At the HSE06 level, GaAl₄As₄Sb (space group I-4m2) shows a theoretical band gap of 1.6 eV.